Compound; Symmetry; System; Method; Remark; Result
hydroxylated α-cristobalite SiO2(101) (single silanols, 4.9 OH/nm²); -; band of the antisymmetric Si-O stretch of O bonded to two Si (one mode per cell) at the reacting site after the step O-H* + Si(nPr)(OMe)3 → O-Si(OMe)3* + C3H8, 1.6 nm² cell; r2SCAN+rVV10; "such values missed their lab check in r2SCAN+rVV10; the product may have lower forms"; "harmonic wavenumber 1160 cm-1; harmonic wavenumber with D in place of H 1167 cm-1"
cubic BAs; F-43m; C on As's site, charge -1, Td symmetry, local vibrational mode: the 3rd highest of 4, mostly of atoms other than the defect's C, degenerate, in a phonon gap; r²SCAN; its lab check passed, but had no case like this; "harmonic wavenumber 558 cm-1; harmonic wavenumber (64-site cell, one k-point) 565 cm-1"
amorphous InGaZnO4 with 6.9 OH per nm²; -; "band of the bend of OH bonded to Ga and In (the highest in wavenumber of 3 such; one mode per cell) at the reacting site before the step O-H* + O-AlMe2* → (O)2AlMe* + CH4 (earlier: AlMe3 monomer binds at O-H and loses Me as CH4), 1.2 nm² cell"; r2SCAN+rVV10; "such values missed their lab check in r2SCAN+rVV10; one small patch, and a learned potential made the glass; noisy force constants"; "harmonic wavenumber 1030 cm-1; harmonic wavenumber with D in place of H 763 cm-1"
zinc-blende InP; -; tin-hydrogen pair (Sn_In–H_i), charge 0, C3v symmetry, local vibrational mode: the highest of 4, mainly a stretch of P-H; HSE06 at r2SCAN's lattice; -; harmonic wavenumber (64-site cell, one k-point) 2213 cm-1
hydroxylated α-Al2O3(0001), with 15.3 bridging OH per nm²; -; "band of the bend of CH bonded to two C (the 9th highest in wavenumber of 9 such; one mode per cell) at the reacting site after the step O-H* + SiPh(OMe)3 → O-SiPh(OMe)2* + MeOH, 1.4 nm² cell"; r2SCAN+rVV10; "such values missed their lab check in r2SCAN+rVV10; the product may have lower forms"; "harmonic wavenumber 717 cm-1; harmonic wavenumber with D in place of H 549 cm-1"
wurtzite GaN; P63mc; boron-vacancy pair (B_Ga–Vac_Ga), charge -1, C1 symmetry, further mode above the host's phonon bands: the only one, largest on an N with 3 Ga as neighbours; r²SCAN; -; harmonic wavenumber 776 cm-1
Si (001) (2×1 phase, H-capped elsewhere); -; band of the umbrella of GeH3 bonded to Sn (one mode per cell) at the reacting site after the step Ge2H6(g) → GeH3* + GeH3* (at the two atoms of one dimer (bare Si and bare Sn)), 2.4 nm² cell; GGA-PBEsol; the product may have lower forms; harmonic wavenumber 716 cm-1
c-In2O3; -; carbon-tin pair (C_O–Sn_In), charge 0, C1 symmetry, local vibrational mode: the only one; RPBE at r2SCAN's lattice; its lab check passed, but had no case like this; harmonic wavenumber 736 cm-1
bare Ir(111); -; band of the antisymmetric C-H stretch of CH3 bonded to Pt (4 modes per cell) at the reacting site after the step Pt(MeCp)Me3 → Pt(MeCp)Me2* + Me*, 1.0 nm² cell; GGA-PBEsol; "such values missed their lab check in r2SCAN+rVV10; other bonds also changed, which the equation doesn't show; the product may have lower forms"; harmonic wavenumber (intensity-weighted mean) 3039 cm-1
clean Mo(110); -; "band of the antisymmetric deformation of CH3 bonded to three Mo (the higher in wavenumber of 2 such; one mode per cell) at the reacting site after the step NMe2* → NMe* + CH3* (earlier: NMe2 is adsorbed alone), 1.1 nm² cell"; rev-vdW-DF2; "such values missed their lab check in r2SCAN+rVV10; the product may have lower forms"; harmonic wavenumber 1292 cm-1
H-terminated Si0.5Ge0.5(100)-(2×1) (one H per dimer atom); -; band of the Ge-H stretch of GeH bonded to three Si (one mode per cell) at the reacting site after the step Si-H* + Hf(NEtMe)4 → Si-Hf(NEtMe)3* + HNEtMe, 1.2 nm² cell; GGA-PBEsol; "one random arrangement of the alloy; the product may have lower forms"; harmonic wavenumber 1975 cm-1
amorphous Si3N4 at surface coverages of 4.3 nm⁻² for NH2 and 4.3 nm⁻² for NH; -; band of the twist of NH2 bonded to Hf and Si (one mode per cell) at the reacting site after the step N-H* + HfCl4 → N-HfCl3* + HCl, 1.2 nm² cell; GGA-PBEsol; "such values missed their lab check in r2SCAN+rVV10; one small patch, and a learned potential made the glass; the product may have lower forms"; harmonic wavenumber 893 cm-1
aminated monoclinic HfO2(001), with 3.8 bridging NH2 and 3.8 bridging OH per nm²; -; "band of the wag of NH2 bonded to two Hf (mixed with the twist of NH2 bonded to two Hf; 2 modes per cell) at the reacting site before the step N-H* + MoO2Cl2 → N-MoO2Cl* + HCl, 1.1 nm² cell"; GGA-PBEsol; such values missed their lab check in r2SCAN+rVV10; harmonic wavenumber (intensity-weighted mean) 686 cm-1
magnesium oxide (MgO); Fm-3m; boron-lithium pair (B_Mg–Li_Mg), charge 0, Cs symmetry, local vibrational mode: the highest of 4; PBEsol at r2SCAN's lattice; its lab check passed, but had no case like this; harmonic wavenumber 1191 cm-1
zinc-blende CdTe; -; phosphorus-on-tellurium substitution (P_Te), charge -1, Td symmetry, local vibrational mode: the only one, 3-fold degenerate; r²SCAN; -; "harmonic wavenumber 305 cm-1; harmonic wavenumber (64-site cell, one k-point) 304 cm-1"
Ru(0001), with a quarter layer of O in hcp hollows (2×2); -; "band of the umbrella of CH3 bonded to N (mixed with the antisymmetric deformation of CH3 bonded to N; 8 modes per cell) at the reacting site after the step Ti(NMe2)4 → Ti(NMe2)3* + NMe2*, 1.0 nm² cell"; r2SCAN+rVV10; "such values missed their lab check in r2SCAN+rVV10; the product may have lower forms"; "harmonic wavenumber (intensity-weighted mean) 1427 cm-1; harmonic wavenumber with D in place of H 1072 cm-1"